Computed values

| Formula | Case | Theory | Remark | Result |
|---|---|---|---|---|
| amorphous In-Ga-Zn oxide (In:Ga:Zn = 2:3:1) | Ga atom (bonded to 4 O; 3.59 Å from the defect) at interstitial H (charge -1; as H on metal; nearest metals Ga at 1.6 Å, In at 2.2 Å, Ga at 3.0 Å, Zn at 3.0 Å and Ga at 3.3 Å) | LAK on r²SCAN geometries | such values missed their lab check; a learned potential made the glass; usually not the lowest form at this charge; includes a lasting rearrangement of the glass | ⁷¹Ga QCC (C_Q) -7.6 MHz |
| amorphous Ga2O3 | Ga atom (bonded to 4 O at 1.82 to 1.91 Å) (the lower in coupling of 2 such), defect-free, quenched sample 2 | DFT (r2SCAN) | such values missed their lab check; a learned potential made the glass | ⁷¹Ga QCC (C_Q) 12.6 MHz; asymmetry parameter of the nuclear quadrupole interaction 0.32 |
| indium gallium oxide (amorphous, 3 In per 1 Ga) | Ga atom (bonded to 4 O; 3.82 Å from the defect) at an O vacancy (charge 0; the missing O was bonded to 2 In and 1 Ga; nearest metals Ga at 1.6 Å, In at 2.2 Å, In at 2.6 Å, Ga at 3.0 Å and In at 3.6 Å) | DFT (r2SCAN) | such values missed their lab check; a learned potential made the glass; the sign means little, as η is near 1 | ⁷¹Ga QCC (C_Q) -10.9 MHz; asymmetry parameter of the nuclear quadrupole interaction 0.96 |
| indium gallium oxide (amorphous, 1 In per 1 Ga) | Ga atom (bonded to 4 O; 3.70 Å from the defect) at an O vacancy (charge 0; the missing O was bonded to 3 In and 1 Ga; nearest metals Ga at 1.8 Å, In at 1.8 Å, In at 2.2 Å, In at 2.5 Å and Ga at 3.3 Å) | HSE06 on r²SCAN geometries | such values missed their lab check; a learned potential made the glass | ⁷¹Ga QCC (C_Q) 19.7 MHz |
| glassy InGaZnO$_4$ | Ga atom (bonded to 4 O; to 5 O without the defect; 2.88 Å from the defect) at an O vacancy (charge +2; the missing O was bonded to 1 In, 2 Ga and 1 Zn; nearest metals In at 2.3 Å, Zn at 2.3 Å, Ga at 2.4 Å, Ga at 2.7 Å and Ga at 2.9 Å) | LAK on r²SCAN geometries | such values missed their lab check; a learned potential made the glass; includes a lasting rearrangement of the glass | ⁷¹Ga QCC (C_Q) 29.5 MHz |
| indium gallium oxide (amorphous, 1 In per 5 Ga) | Ga atom (bonded to 5 O; 2.27 Å from the defect) at interstitial H (charge +1; as a hydroxyl; nearest metals Ga at 2.3 Å, Ga at 2.4 Å, Ga at 2.5 Å, In at 3.1 Å and In at 3.2 Å) | HSE06 on r²SCAN geometries | such values missed their lab check; a learned potential made the glass | ⁷¹Ga QCC (C_Q) -28.3 MHz |
| amorphous In-Ga-Zn oxide (In:Ga:Zn = 2:2:1) | Ga atom (bonded to 4 O at 1.78 to 1.90 Å), defect-free, quenched sample 7 | HSE06 on r²SCAN geometries | such values missed their lab check; a learned potential made the glass | ⁷¹Ga QCC (C_Q) -20.9 MHz |
| amorphous In-Ga-Zn oxide (In:Ga:Zn = 2:1:2) | Ga atom (bonded to 4 O; to 5 O without the defect; 3.93 Å from the defect) at an O vacancy (charge 0; the missing O was bonded to 1 In and 2 Ga; nearest metals Ga at 1.2 Å, In at 1.9 Å, Ga at 2.1 Å, Ga at 3.3 Å and Zn at 3.4 Å) | LAK on r²SCAN geometries | such values missed their lab check; a learned potential made the glass; it may ionize in a larger cell | ⁷¹Ga QCC (C_Q) 22.4 MHz |
| amorphous In-Ga-Zn oxide (In:Ga:Zn = 1:2:1) | Ga atom (bonded to 4 O; 3.58 Å from the defect) at an O vacancy holding two H (charge 0; as two H on metals; the missing O was bonded to 1 Ga and 3 Zn; nearest metals Zn at 1.7 Å, Zn at 1.9 Å, Zn at 1.9 Å, Ga at 2.4 Å and In at 3.5 Å) | LAK on r²SCAN geometries | such values missed their lab check; a learned potential made the glass; includes a lasting rearrangement of the glass | ⁷¹Ga QCC (C_Q) 15.4 MHz |
| amorphous In-Ga-Zn-O (In:Ga:Zn = 1:3:2) | Ga atom (bonded to 4 O; 2.59 Å from the defect) at interstitial H (charge -1; as a hydroxyl; nearest metals Zn at 2.6 Å, Ga at 2.6 Å, Ga at 2.7 Å, In at 3.3 Å and In at 3.3 Å) | HSE06 on r²SCAN geometries | such values missed their lab check; a learned potential made the glass; metals trap two of the electrons, and in HSE06 such forms are almost never as stable as charge +1 | ⁷¹Ga QCC (C_Q) 10.6 MHz |
| amorphous In-Ga-Zn oxide (In:Ga:Zn = 5:1:3) | Ga atom (bonded to 4 O; 3.09 Å from the defect) at interstitial H (charge -1; as a hydroxyl; nearest metals Zn at 2.3 Å, Zn at 2.6 Å, Zn at 2.6 Å, In at 2.7 Å and Ga at 3.0 Å) | DFT (r2SCAN) | such values missed their lab check; a learned potential made the glass; it may ionize in a larger cell; metals trap two of the electrons, and in HSE06 such forms are almost never as stable as charge +1 | ⁷¹Ga QCC (C_Q) 14.9 MHz; asymmetry parameter of the nuclear quadrupole interaction 0.76 |
| amorphous In-Ga-Zn-O (In:Ga:Zn = 2:1:1) | Ga atom (bonded to 4 O at 1.82 to 1.89 Å), defect-free, melt-quenched sample 3 | r²SCAN with semicore states | such values missed their lab check; a learned potential made the glass | ⁷¹Ga QCC (C_Q) 8.6 MHz |
| amorphous In-Ga-Zn-O (In:Ga:Zn = 1:4:1) | Ga atom (bonded to 5 O; 2.42 Å from the defect) at interstitial H (charge +1; as a hydroxyl; nearest metals Ga at 2.4 Å, Ga at 2.6 Å, In at 2.6 Å, Ga at 2.8 Å and Ga at 2.9 Å) | DFT (r2SCAN) | such values missed their lab check; a learned potential made the glass; includes a lasting rearrangement of the glass | ⁷¹Ga QCC (C_Q) 16.1 MHz; asymmetry parameter of the nuclear quadrupole interaction 0.37 |
| amorphous Ga-Zn oxide (Ga:Zn = 5:1) | Ga atom (bonded to 4 O at 1.84 to 1.88 Å), defect-free, quenched sample 2 | LAK on r²SCAN geometries | such values missed their lab check; a learned potential made the glass; the sign means little, as η is near 1 | ⁷¹Ga QCC (C_Q) 14.1 MHz |
| gallium zinc oxide (amorphous, 1 Ga per 1 Zn) | Ga atom (bonded to 4 O; 3.09 Å from the defect) at an O vacancy holding one H (charge -1; as H on metal; the missing O was bonded to 2 Ga and 2 Zn; nearest metals Ga at 1.3 Å, Zn at 1.8 Å, Zn at 2.1 Å, Zn at 3.2 Å and Zn at 3.4 Å) | HSE06 on r²SCAN geometries | such values missed their lab check; a learned potential made the glass; metals trap two of the electrons, and in HSE06 such forms are almost never as stable as charge +1 | ⁷¹Ga QCC (C_Q) -14.6 MHz |